Calculated properties

r2SCAN predicts that a Ga atom (neighbours O at 1.85, 1.86 and 1.94 Å; H at 1.49 Å; nearest metal Ga at 2.91 Å; 1.49 Å from the defect) at interstitial H (charge -1; as H on metal; nearest metals Ga at 1.5 Å, Ga at 2.5 Å, Ga at 2.8 Å, Ga at 3.2 Å and Ga at 3.4 Å) in amorphous Ga₂O₃ (remark: not checked against measurements; a learned potential made the glass; usually not the lowest form at this charge; without the cell's charged background, about 0.2 eV higher per unit of positive charge; with the core hole its sign may differ) has an initial-state Ga 1s core-level binding energy shift relative to the Ga average in the defect-free film of -0.40 eV and a Ga 1s BE shift (initial state only, same atom, defective minus pristine) of -0.55 eV.
r2SCAN predicts that a Ga atom (neighbours O at 1.83, 1.86 and 1.90 Å; H at 1.58 Å; nearest metal Ga at 3.10 Å; 1.58 Å from the defect) at an O vacancy holding two H (charge +2; as one H on metal and a hydroxyl; the missing O was bonded to 2 Ga and 2 Zn; nearest metals Ga at 1.7 Å, Ga at 2.3 Å, Zn at 2.4 Å, Zn at 2.5 Å and Ga at 3.5 Å) in amorphous gallium-zinc oxide (2:1 Ga:Zn) (remark: not checked against measurements; a learned potential made the glass; without the cell's charged background, about 0.2 eV higher per unit of positive charge; with the core hole its sign may differ) has an initial-state Ga 1s core-level binding energy shift relative to the Ga average in the defect-free film of 0.37 eV and a Ga 1s BE shift (initial state only, same atom, defective minus pristine) of 0.26 eV.
r2SCAN predicts that a Ga atom (with a share of the trapped electrons; neighbours O at 1.83, 1.86 and 1.87 Å; nearest metal In at 2.75 Å; 1.43 Å from the defect) at an O vacancy with one H 4.0 Å away (charge -1; as H on metal; the missing O was bonded to 1 In, 1 Ga and 1 Zn; the metals nearest to the vacant site are Ga at 1.4 Å, In at 1.7 Å, Zn at 2.2 Å, Zn at 3.3 Å and In at 3.5 Å) in amorphous InGaZnO₄ (remark: not checked against measurements; a learned potential made the glass; metals trap two of the electrons, and in HSE06 such forms are almost never as stable as charge +1; without the cell's charged background, about 0.2 eV higher per unit of positive charge; with the core hole its sign may differ) has an initial-state Ga 1s core-level binding energy shift relative to the Ga average in the defect-free film of 0.04 eV and a Ga 1s BE shift (initial state only, same atom, defective minus pristine) of 0.49 eV.
r2SCAN predicts that a Ga atom (bonded to 4 O; 3.65 Å from the defect) at an O vacancy (charge 0; the missing O was bonded to 2 Ga and 1 Zn; nearest metals Ga at 1.5 Å, Zn at 1.8 Å, In at 2.5 Å, Ga at 3.0 Å and Zn at 3.2 Å) in amorphous In-Ga-Zn oxide (In:Ga:Zn = 2:3:1) (remark: not checked against measurements; a learned potential made the glass; with the core hole its sign may differ) has an initial-state Ga 1s core-level binding energy shift relative to the Ga average in the defect-free film of 0.10 eV and a Ga 1s BE shift (initial state only, same atom, defective minus pristine) of -0.15 eV.
r2SCAN predicts that a Ga atom (neighbours O at 1.80, 1.83, 1.86 and 2.05 Å; nearest metal In at 3.02 Å; 2.29 Å from the defect) at an O vacancy (charge +2; the missing O was bonded to 1 In and 2 Ga; nearest metals Ga at 1.7 Å, Ga at 2.3 Å, In at 2.5 Å, Ga at 3.0 Å and Ga at 3.2 Å) in amorphous In-Ga oxide (In:Ga = 1:5) (remark: not checked against measurements; a learned potential made the glass; without the cell's charged background, about 0.2 eV higher per unit of positive charge; with the core hole its sign may differ) has an initial-state Ga 1s core-level binding energy shift relative to the Ga average in the defect-free film of 0.16 eV and a Ga 1s BE shift (initial state only, same atom, defective minus pristine) of 0.65 eV.
r2SCAN predicts that a Ga atom (bonded to 4 O; 3.24 Å from the defect) at an O vacancy (charge +2; the missing O was bonded to 1 Ga and 3 Zn; nearest metals Ga at 2.1 Å, Zn at 2.7 Å, Zn at 2.8 Å, Zn at 2.9 Å and Ga at 3.2 Å) in amorphous gallium-zinc oxide (1:1 Ga:Zn) (remark: not checked against measurements; a learned potential made the glass; includes a lasting rearrangement of the glass; without the cell's charged background, about 0.2 eV higher per unit of positive charge; with the core hole its sign may differ) has an initial-state Ga 1s core-level binding energy shift relative to the Ga average in the defect-free film of -0.04 eV and a Ga 1s BE shift (initial state only, same atom, defective minus pristine) of 0.14 eV.
r2SCAN gives a Ga atom (bonded to 4 O; 3.65 Å from the defect) at an O vacancy holding one H (charge +1; as H on metal; the missing O was bonded to 2 In and 2 Ga; nearest metals Ga at 1.9 Å, In at 2.3 Å, Ga at 2.4 Å, In at 2.5 Å and Ga at 3.4 Å) in amorphous In-Ga oxide (In:Ga = 3:1) (remark: not checked against measurements; a learned potential made the glass; the structure isn't a minimum in HSE06; includes a lasting rearrangement of the glass; without the cell's charged background, about 0.2 eV higher per unit of positive charge; with the core hole its sign may differ) an initial-state Ga 1s core-level binding energy shift relative to the Ga average in the defect-free film of 0.16 eV and a Ga 1s BE shift (initial state only, same atom, defective minus pristine) of 0.23 eV.
r2SCAN predicts that a Ga atom (bonded to 5 O; 3.94 Å from the defect) at an O vacancy holding one H (charge +1; as H on metal; the missing O was bonded to 2 In and 1 Ga; nearest metals Ga at 1.7 Å, In at 2.4 Å, In at 2.6 Å, In at 3.3 Å and In at 3.6 Å) in non-crystalline In–Ga–Zn oxide with [In]:[Ga]:[Zn] = 4:1:1 (remark: not checked against measurements; a learned potential made the glass; without the cell's charged background, about 0.2 eV higher per unit of positive charge; with the core hole its sign may differ) has an initial-state Ga 1s core-level binding energy shift relative to the Ga average in the defect-free film of 0.20 eV and a Ga 1s BE shift (initial state only, same atom, defective minus pristine) of 0.05 eV.
r2SCAN predicts that a Ga atom (bonded to 5 O; 3.51 Å from the defect) at an O vacancy with one H 3.8 Å away (charge -1; as H on metal; the missing O was bonded to 1 Ga and 2 Zn; the metals nearest to the vacant site are In at 1.6 Å, In at 1.8 Å, Zn at 1.9 Å, Zn at 3.5 Å and In at 3.6 Å) in non-crystalline In–Ga–Zn oxide with [In]:[Ga]:[Zn] = 5:1:3 (remark: not checked against measurements; a learned potential made the glass; it may ionize in a larger cell; metals trap two of the electrons, and in HSE06 such forms are almost never as stable as charge +1; without the cell's charged background, about 0.2 eV higher per unit of positive charge; with the core hole its sign may differ) has an initial-state Ga 1s core-level binding energy shift relative to the Ga average in the defect-free film of 0.11 eV and a Ga 1s BE shift (initial state only, same atom, defective minus pristine) of -0.10 eV.
r2SCAN predicts that a Ga atom (bonded to 6 O; to 5 O without the defect; 3.99 Å from the defect) at an O vacancy (charge 0; the missing O was bonded to 1 In and 2 Zn; nearest metals Zn at 1.8 Å, In at 1.8 Å, Zn at 1.8 Å, In at 3.4 Å and In at 3.4 Å) in non-crystalline In–Ga–Zn oxide with [In]:[Ga]:[Zn] = 1:3:2 (remark: not checked against measurements; a learned potential made the glass; with the core hole its sign may differ) has an initial-state Ga 1s core-level binding energy shift relative to the Ga average in the defect-free film of -0.04 eV and a Ga 1s BE shift (initial state only, same atom, defective minus pristine) of -0.03 eV.
r2SCAN predicts that a Ga atom (bonded to 5 O; 3.73 Å from the defect) at interstitial H (charge -1; as a hydroxyl; nearest metals Ga at 2.4 Å, In at 2.6 Å, Ga at 2.7 Å, Ga at 2.8 Å and Ga at 3.1 Å) in amorphous indium-gallium oxide (1:2 In:Ga) (remark: not checked against measurements; a learned potential made the glass; metals trap two of the electrons, and in HSE06 such forms are almost never as stable as charge +1; includes a lasting rearrangement of the glass; without the cell's charged background, about 0.2 eV higher per unit of positive charge; with the core hole its sign may differ) has an initial-state Ga 1s core-level binding energy shift relative to the Ga average in the defect-free film of -0.18 eV and a Ga 1s BE shift (initial state only, same atom, defective minus pristine) of 0.08 eV.
r2SCAN gives a Ga atom (bonded to 4 O; 3.97 Å from the defect) at interstitial H (charge -1; as a hydroxyl; nearest metals Ga at 2.5 Å, Zn at 2.6 Å, Ga at 2.7 Å, Zn at 2.8 Å and Ga at 3.0 Å) in amorphous gallium-zinc oxide (5:1 Ga:Zn) (remark: not checked against measurements; a learned potential made the glass; metals trap two of the electrons; without the cell's charged background, about 0.2 eV higher per unit of positive charge; with the core hole its sign may differ) an initial-state Ga 1s core-level binding energy shift relative to the Ga average in the defect-free film of 0.45 eV and a Ga 1s BE shift (initial state only, same atom, defective minus pristine) of 0.10 eV.